First-principles data

At the DFT-PBEsol level, rhombohedral CaSrPI in No. 160 shows a static permittivity of 12.1.

At the optPBE-vdW level, CaSn2 in P-3m1 (+3% uniaxial strain along [11-20]) shows a lowest optical phonon at the zone centre (negative if imaginary) of 122.8 cm⁻¹.